Calculated properties

Calculations on a freestanding nanowire (growth direction [100], diameter 1.95 nm) of Mo in Im-3m (60 atoms per unit cell) with DFT-r2SCAN yield an electronic density of states at the Fermi energy, N(EF) of 0.781 states/(eV atom).
Calculations on one Br atom on suspended graphene with a hexavacancy whose 6 rim carbons are each passivated by one H with rev-vdW-DF2 on r2SCAN+rVV10 geometries (remark: r2SCAN+rVV10 missed the one such barrier measured; partly strain, at r2SCAN+rVV10's lattice constant) yield a transition-state energy for permeation relative to the free atom of 0.87 eV, an energy at the penetration saddle point, ½ Br2 reference of 2.10 eV and an energy relative to an adatom on the pristine sheet, at the transition state for passing through of 1.73 eV.
Calculations on Se on O's site in monoclinic HfO2 in P21/c (charge +1, spin 1/2, on the O site with 3 Hf at a mean 2.08 Å, about C1 symmetry, nucleus: Hf with 6 O at 2.04 to 2.19 Å and 1 Se at 2.49 Å, 2.49 Å from the atom with the most spin) with DD-PBE0 on HSE06 geometries (remark: this charge is never the stable one) yield an atomic spin population (Voronoi partitioning) of -0.004 electrons.
With PBEsol on r2SCAN+rVV10 geometries, we obtain for a shorted capacitor of polar (Pca21) HfO2 (001) between W(110) electrodes (8 cation planes thick, bcc W strained to fit the film, abrupt single-domain model, polarization counted from cubic fluorite, with 1/2 O removed for each outermost cation at its top interface, polarized toward the top interface) (remark: the same calculation in HSE06 missed its lab check) an n-type Schottky barrier with polarisation pointing away from the interface of 1.47 eV, an electron barrier height for polarization directed toward the interface of 1.26 eV, an EF − EV at the interface that the polarisation points away from of 2.90 eV and a hole Schottky barrier height with polarization pointing toward the interface of 3.11 eV.
Calculations on a self-supporting film (orientation (112), thickness 1.13 nm) of NbAs in I4_1md (asymmetric slab of 10 atomic layers, ordered O adlayer (3.2 atoms/nm²) on the Nb-terminated top surface) with PBEsol on rescaled r2SCAN geometries (remark: not checked against measurements) yield a surface binding energy per adsorbed O atom with respect to ½ O2 (negative if favourable, not ZPE-corrected) of -4.36 eV.
Calculations on gaseous InMe3(SMe2) (name: (dimethyl sulfide)trimethylindium) with CCSD(T)//ωB97X-D3(BJ) (remark: not checked against measurements) yield a vertical ionization energy of 8.50 eV and an adiabatic ionisation potential (AIP) of 7.48 eV.
With rev-vdW-DF2 with HSE06 band edges, we obtain for I on Te's site in Bi3SbTe6 in R-3m (an ordered alloy, on the 3a site with 6 Bi neighbours at a mean 3.26 Å, with the pure elements as reservoirs) (remark: not checked against measurements) a formation energy with the Fermi level at midgap of -0.10 eV and a favoured charge state with the Fermi energy at the middle of the band gap of 1 e.
With rev-vdW-DF2//r2SCAN+rVV10, we obtain for the etch step *OH + *OH → *O + H2O(g) (H2O forming from OH and a neighbouring OH; once the site has reacted with 2 HF) on adsorbate-free monoclinic ZrO2(001) (in-plane cell area of 1.07 nm²) (remark: not checked against measurements; the initial surface may have a lower form; the surface is metastable, as it has a lower form) a ΔEr (final state: separated products) of 2.10 eV and a ΔE to the adsorbed products, before desorption of 0.88 eV.
Calculations on the aqueous cleavage of the Si-O bond of SiF-O at a corner of the cube Si8O12, whose other corners bear H (a cluster model of SiO2) by HF with H3O⁺ (explicit solvation by 3 extra waters, 1 molar etchant in preassociated form, associative channel) with ωB97M-V/C-PCM//B3LYP-D4 (remark: this method missed its lab check) yield a free energy of the pre-reaction complex with respect to the isolated reactants at 25 °C of 43.3 kJ/mol, a ΔG at 25 °C from the separated reactants to the first transition state (Si–F bond formation with hydrogen transfer) of 89.0 kJ/mol, a ΔGIM relative to the sum of the isolated reactants (adduct intermediate, T = 25 °C) of 80.7 kJ/mol, a G_rel of transition state 2 (H transfer and Si–O bond rupture, 25 °C, zero at the isolated reactants) of 79.1 kJ/mol and a free energy of the product complex with respect to the isolated reactants at 25 °C of 23.7 kJ/mol.
With TASK, we obtain for V_Si near the interface of SiO2 on strain-relaxed Si0.75Ge0.25(001) (3.8 angstroms inside the Si0.75Ge0.25 from interface 1, at a site with 1 Ge and 3 Si bonds) (remark: one site in one model; one charge is only metastable; includes a wider rearrangement of the stack; the defect moves or rebonds away from this site; not converged with the cell's size; the same calculation in HSE06 missed its lab check) a 0/-1 trap level above the Si0.75Ge0.25 valence band edge of 0.96 eV.
Calculations on the ReHF5···AlH2F product complex formed by gas-phase ligand exchange between ReF6 and AlH3 (multiplicity = 2) with ωB97X-D3(BJ) yield an entropy relative to the separated reactants at 298 K and 1 bar of -143.8 J/(mol K), a d(F–Al) of the additional bond between the reactants of 1.83 Å, a F-Al MBO (additional reactant–reactant bond) of 0.57, a Hirshfeld partial charge summed over the first reactant's atoms of -0.17 e and a summed atomic spin populations Σρ_spin of the reactant 1 fragment of 1.01.
With transition-state theory on r2SCAN+rVV10, we obtain for the reaction Si-OH + CH3OH → Si-OCH3 + H2O of one molecule with one Si-OH bond in amorphous SiO2 with one OH group to six Si (modelled as Si36O75H6) (at one 1.61 Å bond picked for a low transition state, with the attacked Si bonded to 4 O, and the leaving O to 1 H and 1 Si at an angle of 121° to the bond) (remark: not checked against measurements; the glass is a bond-switching model; the highest of 2 saddles; no tunnelling or back reaction) a base-10 logarithm of the ZPE-inclusive rate prefactor in s⁻¹ at 25 °C of 12.8, a log10 of the rate constant in s⁻¹ from the pre-reaction complex at 400 °C of 3.0, a base-10 logarithm of the ZPE-inclusive rate prefactor in s⁻¹ at 400 °C of 11.9, a log10 of the rate constant in s⁻¹ from the pre-reaction complex at 900 °C of 6.5 and a base-10 logarithm of the ZPE-inclusive rate prefactor in s⁻¹ at 900 °C of 11.6.
Calculations on the complex formed by the O vacancy and a H interstitial (V_O–H_i) in ordered Hf0.5Zr0.5O2 in Pc (O site, 2 Hf + 2 Zr neighbours at a mean 2.19 Å, net moment 1 μB at charge 0 and 0 μB at charge -1, metastable form at charge 0) with DFT-HSE06 (remark: one charge is never the lowest (negative U)) yield a (0/−) defect level above the top of the valence band of 4.77 eV and a (0/−) defect level below the bottom of the conduction band of 0.85 eV.
Calculations on the (111) surface plane of AlN in F-43m (stepped cleavage, slab 20.2 Å thick, in-plane lattice vectors of 6.18 and 6.18 Å at 60° to each other, nitrogen atom 1.00 Å deeper than the top atom of one face) with DFT-r2SCAN (remark: may depend on the slab's thickness) yield a partial charge from Bader analysis of -2.35 e and a shortest N-Al interatomic distance of 1.776 Å.
With DFT-HSE06, we obtain for a substitutional Tc dopant (Tc_Ge) in diamond-cubic Ge in Fd-3m (lowest-energy structure taken separately for each charge) an E_f(strained) − E_f(unstrained) for q = -1 at EF = E_VBM, hydrostatic ΔV/V0 = -1.5% of -9 meV, an E_f(strained) − E_f(unstrained) for q = -1 at EF = E_VBM, hydrostatic ΔV/V0 = +1.5% of 9 meV, a ΔEf at -2% biaxial strain in the (001) plane, lowest-energy defect orientation, q = -1, EF = E_VBM of -128 meV, a ΔEf at +2% biaxial strain in the (001) plane, lowest-energy defect orientation, q = -1, EF = E_VBM of -170 meV, a change in defect formation energy at -1% strain under uniaxial stress along [110] for charge state -1, most favorable orientation, Fermi level at the VBM of -73 meV and a change in defect formation energy at +1% strain under uniaxial stress along [110] for charge state -1, most favorable orientation, Fermi level at the VBM of -41 meV.
Calculations on a 4-atom Mo cluster on bare Si(100), with buckled dimers (p(2×2)) (lowest form found, unreacted with the surface) with r2SCAN+rVV10 (remark: this method missed its lab check; an atom lies within the surface; a much lower form may have been missed; rests on an intact structure that is metastable against reacting with the surface; the flat form isn't level) yield an excess energy per atom relative to the bulk metal of 1.25 eV, a per-atom atomisation energy of the adsorbed cluster into gas-phase atoms, leaving the clean slab of 4.73 eV and a fragmentation energy into adsorbed clusters of 2 and 2 atoms of 0.70 eV.
With a mean-field microkinetic model on r2SCAN+rVV10//rev-vdW-DF2 (worse than guessing on published processes), we obtain for a thermal Mo(N(CH3)2)4/SiH3Cl ALD process for MoSi2 on the Si-terminated (112) face of tetragonal MoSi2 (doses: 10 Pa for 2 s then 100 Pa for 10 s, with 5 s purges) (remark: this model missed its lab check; growth from the precursor alone may be false; the model has no sink for the precursor's carbon, so any that stays limits growth; unlimited, CVD-like growth from an endless supply of gas, off the film's composition, with solid Si3N4 favoured) a net Mo GPC at 300 °C of 12 atoms/nm² and a net Si GPC at 300 °C of 0.034 atoms/nm².
Calculations on the complex formed by a N-for-O substitution and Si on the Hf site (N_O–Si_Hf) in HfSiO4 in I4_1/amd (charge -2, spin 1/2, about C1 symmetry, nucleus: O with 1 Si at 1.59 Å and 1 Hf at 2.07 Å, 2.81 Å from the atom with the most spin) with DFT-HSE06 yield a principal component of A(¹⁷O) with the smallest absolute value of -47.4 MHz, an oxygen-17 hyperfine interaction tensor eigenvalue with the middle absolute value of -47.5 MHz, a largest-magnitude principal value of the ¹⁷O hyperfine tensor of -59.2 MHz and a core-polarisation term of the isotropic ¹⁷O HFCC of 2.18 MHz.
Calculations on N on Si's site near the interface of pseudomorphic Si0.75Ge0.25 on Si(001) (site with 4 bonded Si neighbours, 3.7 Å into Si from interface 1) with DFT-HSE06 (remark: one site in one model) yield a net spin moment of the cell at charge 0 of 1 Bohr magnetons, a d_min of the N atom (bond to Si, q = 0) of 1.836 Å, an atomic charge of N in the intrinsic atomic orbital basis, charge state 0 of -0.96 e and a max. Hirshfeld spin per atom (Si, q = 0) of 0.48 Bohr magnetons.
With HISS, we obtain for O vacancy with 2 added H atoms near the amorphous ZrO2/amorphous Al2O3 interface (depth in a-Al2O3 = 0.1 Å, relative to interface 1) (remark: one site in one model; a metastable level in HSE06; the passivant doesn't stay bonded at the defect; the defect moves or rebonds away from this site; a nearby site is lower; a lower state of another sort isn't counted; its depth differs with its charge; the same calculation in HSE06 missed its lab check) a Fermi level above the amorphous ZrO2 VBM at which charge states +3 and +2 have equal formation energy of 3.28 eV.
Calculations on vacancy-assisted Rh migration in Ta2N in P-31m (substitutional on the Ta site, paired with a Ta vacancy, chemical potentials limited by the elemental phases or spontaneous vacancy formation, competing compounds neglected) with DFT-r2SCAN (remark: this method missed its lab check; diffusion in real samples may be far faster) yield an activation energy of diffusion with equilibrium vacancies, Ta-rich of 5.37 eV and an activation energy of diffusion with equilibrium vacancies, N-rich of 3.83 eV.
Calculations on carbon trapped by the tantalum vacancy in TaSi2 in P6_222 (C–Si coordination number 4, E_f(V_Ta) included, reference states: diamond and elemental Ta) with RPBE on rescaled r2SCAN geometries (remark: not checked against measurements) yield an energy of solution ΔE_sol (ZPE not included) of 5.34 eV.
Calculations on an O vacancy near the interface of SiO2 on relaxed Si0.25Ge0.75(001) (4.0 Å into the amorphous SiO2 from interface 1, at a site bonded to 2 Si) with DFT-r2SCAN (remark: one site in one model; one charge is only metastable; not converged with the cell's size; the same calculation in HSE06 missed its lab check) yield a +2/+1 trap level above the Si0.25Ge0.75 valence band edge of -1.06 eV and a +2/0 trap level above the Si0.25Ge0.75 valence band edge of -2.00 eV.
With r2SCAN on HSE06 geometries, we obtain for Y on Ti's site next to Y on Ti's site in anatase TiO2 in I41/amd (charge -1, spin 1/2, about C1 symmetry, nucleus: Y with 6 O at 2.09 to 2.37 Å, part of the defect, 2.37 Å from the atom with the most spin) an atomic spin population (Voronoi partitioning) of -0.002 electrons.